tetragonal vanadium molybdenum silicide V₂MoSi (P4₂/mmc, tetragonal)
functional: PET-OMAD-S (machine-learned potential)
average volume per atom: 13.2 A^3/atom

tetragonal barium gold oxide BaAu₂O₂ (I4₁/amd, tetragonal)
functional: HSE06
softest optical mode frequency at q = 0 (negative if unstable): -72.30 cm^-1

orthorhombic titanium germanide TiGe (Immm, orthorhombic)
functional: HSEsol
calculated band-gap energy: 0.00 eV

orthorhombic aluminum telluride Al₂Te₅ (Cmc2₁, orthorhombic), -1% biaxial strain in the (001) plane
functional: r2SCANh+SOC
calculated direct band gap: 1.704 eV

tetragonal Sc₃Ni₂Hg intermetallic (P4/mmm, tetragonal), on the lattice of Sc3Ni2Zn
functional: LDA (VWN)
electronic DOS in a window of about ±0.2 eV centered on the Fermi energy: 0.746 states/eV per atom

RuPdSi2 (Pmc21)
functional: PBEsol
θD from the mean sound velocity: 508.1 K

tetragonal strontium rhodium phosphide SrRh₄P₃ (P4/mmm, tetragonal)
functional: PET-MAD-S 1.6 (machine-learned potential)
Hill-averaged shear modulus GH: 48.77 GPa
VRH-averaged elastic modulus E: 127.6 GPa
elastic stiffness coefficient c11: 229.5 GPa
elastic stiffness coefficient c12: 103.7 GPa
elastic stiffness coefficient c13: 60.51 GPa
elastic stiffness coefficient c33: 138.8 GPa

tetragonal tin silicide Sn₃Si₇ (I-4m2, tetragonal), -3% uniaxial strain along [110]
functional: HSE06
calculated band-gap energy: 0.00 eV

tetragonal platinum zinc selenide Pt₅ZnSe (P4/mmm, tetragonal)
functional: r2SCAN+rVV10
average volume per atom: 15.8 A^3/atom

tetragonal WHfGe₂Si₂ (P4mm, tetragonal), on the lattice of NbWGe2Si2
functional: PBEsol
electronic DOS in a window of about ±0.2 eV centered on the Fermi energy: 0.289 states/eV per atom
Drude plasma energy ħω_p averaged over directions: 4.798 eV
ħω_p,ab: 5.212 eV
c-axis Drude plasma frequency: 3.840 eV
orientationally averaged ρλ figure of merit: 15.22 10⁻¹⁶ Ω m²
in-plane ρλ product: 13.25 10⁻¹⁶ Ω m²

rhombohedral AlBP₂ (R3m, rhombohedral), at 1.5 GPa
functional: optB88-vdW
average volume per atom: 16.3 A^3/atom

spinel germanium nitride, +3% uniaxial strain along [111], other dimensions held
functional: PBEsol+D3(BJ)
energy relative to the unstrained structure: 14.09 meV per atom
axial stress under uniaxial loading (tensile positive): 15.41 GPa

C40 CrSi2 (P6222), -3.6% uniaxial strain along [0001]
functional: PBEsol+DMFT
largest screened d-shell local moment in the paramagnetic phase: 0.028 μB
largest instantaneous d-shell magnetic moment: 1.796 μB

orthorhombic TiWSiGe₃ (Amm2, orthorhombic)
functional: PBEsol
softest optical mode frequency at q = 0 (negative if unstable): 124.8 cm^-1
dimensionless electron–phonon coupling λel-ph: 0.299
electronic mean free path ℓ at 300 K: 10.08 nm

CsRbTlInTe2 (Pm)
functional: PET-OMat-S (machine-learned potential)
B0: 10 GPa

Ba2La2O2Se2S (C2/m)
functional: PBEsol
B0: 48 GPa